DFT results

Ir(cyclo[CCHCHCHCH])(ads) on iridium (100); rev-vdW-DF2 (remark: an adsorbate's ring lies on the surface, and has nearly left its metal); Bader charge on the adsorbate (net) -0.24 e; ΔΦ (after minus before adsorption) at one adsorbate per 1.19 nm² -0.79 eV; top harmonic vibrational frequency of the adsorbed species 3079 cm-1
HCOOH on Mo(110) with 2.7 preadsorbed N(CH3)2 per nm², A = 1.12 nm²; rev-vdW-DF2; Bader charge on the adsorbate (net) -1.03 e; adsorption-induced work function shift Δφ -0.16 eV; top harmonic vibrational frequency of the adsorbed species 3486 cm-1